{"formula": "PdCu4Al2", "sg": "R-3m", "xc": "GGA-PBEsol", "magnetic moment [μ_B/atom]": 0.00}